r2SCAN run on CuAl2O4 [Fd-3m] finished: formation energy = -2.53 eV/atom [experimental value: formation enthalpy = -1823 kJ/mol (298 K)]